At the r2SCAN level, Zn6SSeTe4 (P3m1, #156) shows an orientationally averaged effective hole mass (harmonic average) of 0.305 m0.